{"formula": "zinc-blende BP", "sg": "F-43m", "case": "Au on B's site", "xc": "r2SCAN", "Bader charge of the Au atom (defect charge +2) [e]": -0.25, "Bader charge of the Au atom (defect charge +1) [e]": -0.33, "Bader charge of the Au atom (defect charge 0) [e]": -0.42, "Bader charge of the Au atom (defect charge -1) [e]": -0.49}
{"formula": "β-Ga2O3", "case": "interstitial Au", "xc": "r2SCAN", "Bader charge of the Au atom (defect charge -1) [e]": -0.41}